non-crystalline InGaZnO4 formed by cooling at 270 kelvin per picosecond, Ga atom (bonded to 4 O; 3.62 Å from the defect) at an O vacancy (charge +2; the missing O was bonded to 3 In; nearest metals In at 2.3 Å, In at 2.5 Å, In at 2.7 Å, In at 3.2 Å and Ga at 3.5 Å) | LAK on r²SCAN geometries (remark: such values missed their lab check; a learned potential made the glass) | ⁷¹Ga C_Q: 13.0 MHz